Computed values

compound, system, theory, remark, result
In occupying a lattice site of Si with additional H near the interface between a film of Si4O5N2 and its Si(001) substrate, at a depth of 3.4 Å in the Si from interface 1, HSE06 hybrid DFT, one site in one model; not checked against measurements, binding energy (positive if bound) relative to a free H atom (charge 0 before and after) 2.62 eV; binding energy (positive if bound) relative to a free H atom (Fermi level at the VBM of Si) 2.62 eV; binding energy (positive if bound) relative to a free H atom (Fermi level at mid-gap of Si) 2.16 eV; binding energy (positive if bound) relative to a free H atom (Fermi level at the CBM of Si) 1.60 eV
reaction Ti(CH3)2Cp2* → Ti(CH3)2(Cp)* + (Cp)* on Si-terminated C54-TiSi2(111) precovered with 5.5 I per nm², slab area 1.82 × 10⁻¹⁴ cm² per cell, rev-vdW-DF2, this method missed its lab check on clean surfaces' barriers; the surface itself rearranges; DFT didn't follow the whole path, activation barrier from the adsorbed reactant 1.47 eV